Calculated properties

substitutional Si on the Al sublattice at the (211) twin boundary in θ-CuAl2, replacing aluminum 3.5 Å from the grain-boundary plane, one solute atom for every 0.74 nm²
functional: r2SCAN meta-GGA
remark: not checked against measurements
bulk-to-segregation-site energy difference for the solute, substitutional in bulk CuAl2 as reference (negative = exothermic segregation): 0.03 eV

S substituting for Al at the coincidence interface of Al-terminated θ-CuAl2(001) with O-terminated α-quartz SiO2(0001), one solute atom per 1.08 nm², matched at 3:5 surface cells, rotated by 15°, SiO2 strained by 3.5% and -0.4%
functional: RPBE
remark: not checked against measurements; an idealized interface, with no sites tried inside the SiO2; the partner has distorted
E_seg at the most stable segregation site, relative to a substitutional site in bulk CuAl2 (negative if bound): -1.64 eV

S substituting for Cu at the metastable form of the coincidence interface of Al-terminated θ-CuAl2(001) with N-terminated WC-type TaN(0001), solute on the most open Cu site, one per 1.08 nm², 3:15 cell match, 15° rotation, TaN strain 0.1% and -3.7%
functional: r2SCAN meta-GGA
remark: not checked against measurements; an idealized interface, with no sites tried inside the TaN; the clean interface may be only metastable; a lower structure may exist; the solute relaxes over 1 Å off that site
bulk-to-segregation-site energy difference for the solute, substitutional in bulk CuAl2 as reference (negative = exothermic segregation): -1.34 eV